DFT-r2SCAN run on Cs3SO4H (#215) finished: hole effective mass m_h* harmonically averaged over directions = 0.579 m0, Voigt–Reuss–Hill shear modulus = 11.23 GPa, aggregate Young's modulus Y (VRH) = 28.73 GPa, elastic constant C11 = 38.38 GPa, elastic constant C12 = 13.35 GPa